Crystal, Symmetry, Functional, Remark, Result
AlGeLa₃, Pmc2₁, DFT (r2SCAN), -, largest atomic magnetic moment 0.09 Bohr magnetons; saturation magnetic polarisation J_s 0.00 T; modulus of the electron spin polarization P(E_F) 4 %; FM stabilisation energy against the most favourable competing order 4 meV per magnetic atom
W15FeB16, C2, DFT (r2SCAN), -, largest atomic magnetic moment 2.56 Bohr magnetons; saturation magnetic polarisation J_s 0.00 T; modulus of the electron spin polarization P(E_F) 0.00 %; FM stabilisation energy against the most favourable competing order -24 meV per magnetic atom
CoN₂Ti₄, Cmcm, DFT (r2SCAN), -, largest atomic magnetic moment 0.73 Bohr magnetons; saturation magnetic polarisation J_s 0.00 T; modulus of the electron spin polarization P(E_F) 0.00 %; FM stabilisation energy against the most favourable competing order -5 meV per magnetic atom
Cr₈F₄₈ScTi₇, P1̄, r2SCAN+U, the magnetic order is undecided, largest atomic magnetic moment 2.44 Bohr magnetons; saturation magnetic polarisation J_s 0.07 T
Cl₆GdNa₂Tl, R3̄, DFT (r2SCAN), the magnetic order is undecided, largest atomic magnetic moment 6.95 Bohr magnetons; saturation magnetic polarisation J_s 0.27 T; FM stabilisation energy against the most favourable competing order 0.0 meV per magnetic atom
Sr4Mg3BeCo4(PO4)8, P1, r2SCAN+U, -, largest atomic magnetic moment 2.59 Bohr magnetons; saturation magnetic polarisation J_s 0.00 T; FM stabilisation energy against the most favourable competing order -1 meV per magnetic atom
LiNbNiO₄, P4₃22, hybrid DFT (HSE06), -, largest atomic magnetic moment 1.69 Bohr magnetons; saturation magnetic polarisation J_s 0.00 T; FM stabilisation energy against the most favourable competing order -2 meV per magnetic atom
Br₂Gd₂S, R3̄m, r2SCAN+rVV10, -, largest atomic magnetic moment 7.04 Bohr magnetons; saturation magnetic polarisation J_s 0.00 T; modulus of the electron spin polarization P(E_F) 0.00 %; FM stabilisation energy against the most favourable competing order -44 meV per magnetic atom